Calculated properties

Crystal	Space group	Case	Functional	Remark	Lowest eigenvalue of the saddle-point elastic dipole tensor relative to the orientation-averaged ground state (positive for lattice expansion) [eV]	ΔP$_{2}$ (ΔP$_{1}$ ≤ ΔP$_{2}$ ≤ ΔP$_{3}$), principal values of the saddle-point elastic dipole minus the orientation-averaged ground-state dipole, positive = expansive [eV]	ΔP$_{max}$, largest principal elastic dipole of the transition state after subtracting the orientation-averaged ground-state dipole (positive for dilatation of the crystal) [eV]
polar orthorhombic hafnium oxide	Pca2$_{1}$	migration of the Fe interstitial, path: the lowest for long-range travel along one line, charge +3	HSE06	a change of spin could lower the barrier; a rival form or path lies close; the supercell may bias an open shell's anisotropy; not checked against measurements	-15.5	-5.9	11.3